Compound  Space group  System  Method  Remark  Result  lab value
TiNiSi2  P4/mmm  neutral Ni vacancy, 32-atom cell  PW91  -  mean density of states in a window of roughly ±0.4 eV centred on E_F 0.476 states/eV per atom  -
ordered Si2.5Ge0.5N4  No. 9  -  r²SCAN  doubtful  ΔE_f -1.14 eV per atom  -
WTa2  No. 69  (010) surface plane, slab thickness = 6.9 Å  EAM (force field)  -  surface formation energy 2.16 J/m^2  -
Al2O3  No. 160  (11-20) surface plane, slab thickness = 4.5 Å  LDA  -  EA 3.95 eV  Al2O3 (phase not stated): electron affinity 1.92 eV